{"compound": "Sr2CuAu4Sn3", "space_group": "P-4m2", "method": "r2SCAN meta-GGA", "mean Bader basin volume (Sr) [Å³]": 20.0, "mean Bader basin volume (Cu) [Å³]": 16.9, "mean Bader basin volume (Au) [Å³]": 27.8, "mean Bader basin volume (Sn) [Å³]": 23.5}
{"compound": "C10H3Br2Cl2IN2", "space_group": "P1", "method": "r2SCAN+rVV10", "mean Bader basin volume (C) [Å³]": 9.2, "mean Bader basin volume (H) [Å³]": 7.0, "mean Bader basin volume (N) [Å³]": 15.9, "mean Bader basin volume (I) [Å³]": 44.4, "mean Bader basin volume (Br) [Å³]": 36.1, "mean Bader basin volume (Cl) [Å³]": 29.3}
{"compound": "La2PtCu", "space_group": "P21/m", "method": "r2SCAN meta-GGA", "mean Bader basin volume (La) [Å³]": 23.8, "mean Bader basin volume (Pt) [Å³]": 30.5, "mean Bader basin volume (Cu) [Å³]": 22.8}
{"compound": "CuMnPdO4", "space_group": "Imma", "method": "r2SCAN+U", "mean Bader basin volume (Cu) [Å³]": 12.7, "mean Bader basin volume (Mn) [Å³]": 8.0, "mean Bader basin volume (Pd) [Å³]": 11.1, "mean Bader basin volume (O) [Å³]": 11.4}
{"compound": "Eu5Sn3H", "space_group": "I4/mcm", "method": "r2SCAN meta-GGA", "mean Bader basin volume (Eu) [Å³]": 23.7, "mean Bader basin volume (Sn) [Å³]": 46.0, "mean Bader basin volume (H) [Å³]": 12.2}
{"compound": "C3H5BrCuN3S", "space_group": "P21/c", "method": "r2SCAN+rVV10", "mean Bader basin volume (Cu) [Å³]": 14.0, "mean Bader basin volume (C) [Å³]": 8.5, "mean Bader basin volume (N) [Å³]": 13.2, "mean Bader basin volume (H) [Å³]": 5.6, "mean Bader basin volume (S) [Å³]": 24.6, "mean Bader basin volume (Br) [Å³]": 36.0}
{"compound": "hcp palladium", "method": "r2SCAN meta-GGA", "mean Bader basin volume (Pd) [Å³]": 15.0}
{"compound": "Ca5As4", "space_group": "Cmce", "method": "r2SCAN+rVV10", "mean Bader basin volume (Ca) [Å³]": 14.6, "mean Bader basin volume (As) [Å³]": 38.0}
{"compound": "AlInZrSc", "space_group": "P4mm", "method": "r2SCAN meta-GGA", "mean Bader basin volume (Sc) [Å³]": 13.4, "mean Bader basin volume (Zr) [Å³]": 18.1, "mean Bader basin volume (In) [Å³]": 27.3, "mean Bader basin volume (Al) [Å³]": 23.8}
{"compound": "C13H13ClFNO6", "space_group": "P21", "method": "r2SCAN+rVV10", "mean Bader basin volume (C) [Å³]": 8.9, "mean Bader basin volume (H) [Å³]": 6.1, "mean Bader basin volume (O) [Å³]": 15.8, "mean Bader basin volume (N) [Å³]": 6.6, "mean Bader basin volume (Cl) [Å³]": 29.7, "mean Bader basin volume (F) [Å³]": 14.0}
{"compound": "AgCu2Pd8", "space_group": "C2/m", "method": "r2SCAN meta-GGA", "mean Bader basin volume (Pd) [Å³]": 15.4, "mean Bader basin volume (Cu) [Å³]": 11.2, "mean Bader basin volume (Ag) [Å³]": 14.8}
{"compound": "PdSeO4", "space_group": "C2/c", "method": "r2SCAN meta-GGA", "mean Bader basin volume (Pd) [Å³]": 18.9, "mean Bader basin volume (Se) [Å³]": 8.2, "mean Bader basin volume (O) [Å³]": 15.7}
{"compound": "VCrTe4", "space_group": "C2/m", "method": "r2SCAN+rVV10", "mean Bader basin volume (Cr) [Å³]": 11.9, "mean Bader basin volume (V) [Å³]": 11.5, "mean Bader basin volume (Te) [Å³]": 33.0}
{"compound": "Sn4Ag2Sr3", "space_group": "C2/m", "method": "r2SCAN meta-GGA", "mean Bader basin volume (Sr) [Å³]": 21.1, "mean Bader basin volume (Ag) [Å³]": 26.0, "mean Bader basin volume (Sn) [Å³]": 36.8}
{"compound": "Ba2Sr2Y2Cu6O13", "space_group": "Fmm2", "method": "r2SCAN+U", "mean Bader basin volume (Ba) [Å³]": 23.0, "mean Bader basin volume (Sr) [Å³]": 17.1, "mean Bader basin volume (Y) [Å³]": 11.8, "mean Bader basin volume (Cu) [Å³]": 11.8, "mean Bader basin volume (O) [Å³]": 12.9}
{"compound": "K2AlSO4F3", "space_group": "Pbcn", "method": "r2SCAN meta-GGA", "mean Bader basin volume (K) [Å³]": 19.6, "mean Bader basin volume (Al) [Å³]": 3.1, "mean Bader basin volume (S) [Å³]": 3.4, "mean Bader basin volume (O) [Å³]": 16.2, "mean Bader basin volume (F) [Å³]": 14.6}